DFT results

According to DFT-LDA, a neutral Al vacancy (site 3 of 3) in Ga3Al3P4As2 in P3m1 (48-atom cell) has a highest spin magnetic moment among all atomic sites of 0.180 μB.
At the SevenNet-l3i5 (machine-learned potential) level, Sn(S)× (site 3 of 3) in Sn₂Zr₂S₃Se₅ in P3m1 (36-atom host supercell, chemical potentials taken from the elemental phases) (remark: doubtful: it includes the strain energy of another functional's geometry) shows a defect formation energy of 2.84 eV.